DFT results

Formula	Symmetry	Theory	Volume [Å³ per atom]
orthorhombic ZrNbSb	Pnma	r2SCAN meta-GGA	21.0